Computed values

## the gas-phase oxidative addition Co(CO)2(NO) + CH4 → CoH(CH3)(CO)2(NO)
transition-state theory with Eckart tunneling on ωB97M-V//ωB97X-D3(BJ) results
remark: this method missed its lab check on rates; spin-contaminated; may be far slower at low pressure
decadic logarithm of the reaction rate constant in cm³ per molecule per second at 100 °C in the high-pressure limit: -31.8
decadic logarithm of the reaction rate constant in cm³ per molecule per second at 200 °C in the high-pressure limit: -27.9
decadic logarithm of the reaction rate constant in cm³ per molecule per second at 300 °C in the high-pressure limit: -25.3
decadic logarithm of the reaction rate constant in cm³ per molecule per second at 400 °C in the high-pressure limit: -23.4

## H_O in a-GaZnO (Ga:Zn = 1:2), charge state +1, H bonded to Ga (1.61 Å) and Zn (1.91 Å), closest O 2.62 Å away from H
DFT (r2SCAN) results
remark: a learned potential made the glass; this method's wavenumbers just missed their lab check
highest harmonic vibrational frequency of H: 1713 cm⁻¹
Bader net charge on hydrogen: -0.41 e

## gaseous AsHF2, name: difluoroarsine
ωB97M-V without VV10//ωB97X-D3(BJ) results
molecular dipole moment: 2.51 D

## amorphous indium zinc oxide with an atomic In:Zn ratio of 2:1, Zn atom (bonded to 4 O; 2.94 Å from the defect) at an O vacancy holding one H (charge -1; as H on metal; the missing O was bonded to 3 In and 1 Zn; nearest metals Zn at 1.8 Å, In at 1.8 Å, In at 2.2 Å, Zn at 2.9 Å and In at 3.2 Å)
DFT (r2SCAN) results
remark: such values missed their lab check; a learned potential made the glass; it may ionize in a larger cell; metals trap two of the electrons, and in HSE06 such forms are almost never as stable as charge +1
⁶⁷Zn NQCC (C_Q): 21.8 MHz
electric field gradient asymmetry parameter: 0.76